Calculated properties

Formula	Case	Functional	Remark	Result
InGaZnO<sub>4</sub> (amorphous, low density, 5.24 g/cm³)	O atom (bonded to 1 In, 2 Ga and 1 Zn at 1.83 to 2.65 Å), defect-free, quenched sample 8	HSE06 on r2SCAN geometries	such values missed their lab check; a learned potential made the glass	electric quadrupole coupling constant C_Q of the O-17 nucleus -3.49 MHz
a-InGaZnO (In:Ga:Zn = 4:1:1)	O atom (bonded to 3 In and 1 Zn at 2.01 to 2.33 Å), defect-free, quenched sample 3	r²SCAN	such values missed their lab check; a learned potential made the glass	electric quadrupole coupling constant C_Q of the O-17 nucleus 2.11 MHz; asymmetry parameter η of the electric field gradient tensor 0.79
a-InGaZnO (In:Ga:Zn = 5:1:3)	O atom (bonded to 1 In and 2 Ga at 1.87 to 2.15 Å), defect-free, quenched sample 4	r²SCAN	such values missed their lab check; a learned potential made the glass	electric quadrupole coupling constant C_Q of the O-17 nucleus 4.71 MHz; asymmetry parameter η of the electric field gradient tensor 0.09
amorphous In-Ga-Zn oxide (In:Ga:Zn = 2:1:1)	O atom (bonded to 2 In and 1 Ga; 2.73 Å from the defect) at interstitial H (charge +1; as a hydroxyl; nearest metals Ga at 2.4 Å, In at 2.5 Å, Zn at 2.6 Å, In at 2.6 Å and Zn at 3.0 Å)	HSE06 on r2SCAN geometries	such values missed their lab check; a learned potential made the glass	electric quadrupole coupling constant C_Q of the O-17 nucleus 4.39 MHz
amorphous ternary oxide containing indium and zinc in a mole ratio of 1 to 1	O atom (bonded to 3 In and 1 Zn; 3.07 Å from the defect) at an O vacancy holding one H (charge +1; as H on metal; the missing O was bonded to 3 In and 1 Zn; nearest metals Zn at 1.9 Å, In at 2.2 Å, In at 2.6 Å, In at 2.7 Å and Zn at 2.7 Å)	HSE06 on r2SCAN geometries	such values missed their lab check; a learned potential made the glass	electric quadrupole coupling constant C_Q of the O-17 nucleus -2.86 MHz
amorphous ternary oxide containing indium and zinc in a mole ratio of 1 to 3	O atom (bonded to 2 In and 2 Zn at 1.95 to 2.08 Å), defect-free, quenched sample 3	LAK on r2SCAN geometries	such values missed their lab check; a learned potential made the glass	electric quadrupole coupling constant C_Q of the O-17 nucleus 3.25 MHz
a-InGaZnO (In:Ga:Zn = 1:3:2)	O atom (bonded to 3 Ga; 3.23 Å from the defect) at interstitial H (charge -1; as a hydroxyl; nearest metals Zn at 2.4 Å, Zn at 2.5 Å, Zn at 2.8 Å, In at 2.9 Å and Ga at 2.9 Å)	HSE06 on r2SCAN geometries	such values missed their lab check; a learned potential made the glass; metals trap two of the electrons, and in HSE06 such forms are almost never as stable as charge +1	electric quadrupole coupling constant C_Q of the O-17 nucleus 5.98 MHz
amorphous In-Ga-Zn oxide (In:Ga:Zn = 2:2:1)	O atom (bonded to 1 In and 2 Ga at 1.83 to 2.12 Å), defect-free, quenched sample 7	LAK on r2SCAN geometries	such values missed their lab check; a learned potential made the glass	electric quadrupole coupling constant C_Q of the O-17 nucleus 4.29 MHz
a-InGaZnO (In:Ga:Zn = 1:3:6)	O atom (bonded to 2 Ga and 2 Zn at 1.88 to 2.19 Å), defect-free, quenched sample 3	LAK on r2SCAN geometries	such values missed their lab check; a learned potential made the glass	electric quadrupole coupling constant C_Q of the O-17 nucleus 1.71 MHz
amorphous ternary oxide containing gallium and zinc in a mole ratio of 2 to 1	O atom (of a hydroxyl; neighbours Zn at 1.94 Å (which has 4 O), Zn at 2.03 Å (3 O), Zn at 2.10 Å (4 O); H at 0.984 Å; 0.98 Å from the defect) at interstitial H (charge -1; as a hydroxyl; nearest metals Zn at 2.6 Å, Zn at 2.6 Å, Zn at 2.6 Å, Zn at 2.7 Å and Zn at 2.7 Å)	LAK on r2SCAN geometries	such values missed their lab check; a learned potential made the glass; metals trap two of the electrons, and in HSE06 such forms are almost never as stable as charge +1; includes a lasting rearrangement of the glass	electric quadrupole coupling constant C_Q of the O-17 nucleus -6.09 MHz; asymmetry parameter η of the electric field gradient tensor 0.26
a-InGaZnO (In:Ga:Zn = 4:2:3)	O atom (bonded to 1 In, 1 Ga and 1 Zn; 1.67 Å from the defect) at interstitial H (charge -1; as a hydroxyl; nearest metals Ga at 2.4 Å, Zn at 2.6 Å, Zn at 2.8 Å, In at 2.9 Å and Ga at 3.0 Å)	LAK on r2SCAN geometries	such values missed their lab check; a learned potential made the glass; metals trap two of the electrons, and in HSE06 such forms are almost never as stable as charge +1	electric quadrupole coupling constant C_Q of the O-17 nucleus 3.94 MHz
a-InGaZnO (In:Ga:Zn = 3:1:2)	O atom (bonded to 3 In; 3.34 Å from the defect) at an O vacancy holding two H (charge +2; as one H on metal and a hydroxyl; the missing O was bonded to 2 In, 1 Ga and 1 Zn; nearest metals In at 2.0 Å, In at 2.2 Å, Ga at 2.2 Å, Zn at 2.9 Å and Ga at 3.4 Å)	HSE06 on r2SCAN geometries	such values missed their lab check; a learned potential made the glass	electric quadrupole coupling constant C_Q of the O-17 nucleus 5.84 MHz